Simulation summary

Formula; Symmetry; Method; ΔHf [eV per atom]
AgCuInSc; F4̄3m; DFT (r2SCAN); -0.32